When Nb2 Se1 (P4/nmm) is calculated with DFT-LDA, the DOS within ~0.2 eV of E_F is 0.649 states/eV per atom.
When a (001)-oriented Ge6 Nb1 Ti2 surface (C222) (thickness t = 13.5 Å) is calculated with r²SCAN+D3(BJ), the DOS within ~0.2 eV of E_F is 0.629 states/eV per atom.
We ran r2SCAN meta-GGA on RhPd4Ni4 (I4/mmm) and found that its DOS within ~0.2 eV of E_F is 0.993 states/eV per atom, its spin polarization P close to the Fermi level is -74.60 % and its max. atomic spin moment m_s is 1.109 μB.
We ran GGA-PBEsol on a (010)-oriented C1 Si3 Sn1 surface (Imm2) (thickness t = 3.8 Å) and found that its DOS within ~0.2 eV of E_F is 0.225 states/eV per atom.
We ran MS-PBEl on Al3 Nb1 Rh2 (P4/mmm) and found that its DOS within ~0.2 eV of E_F is 0.360 states/eV per atom.
We ran GGA-PBEsol on the (100) surface of TaNbSn (I4mm) (3.5 Å film) (remark: doubtful) and found that its DOS within ~0.2 eV of E_F is 0.883 states/eV per atom.
We ran GGA-PBEsol on Al3 Cu1 Hf3 Ir2 (P-62m) (remark: doubtful) and found that its DOS within ~0.2 eV of E_F is 0.360 states/eV per atom.
We ran DFT-LDA on Ga4 Ir2 Sc1 (R-3m) and found that its DOS within ~0.2 eV of E_F is 0.474 states/eV per atom.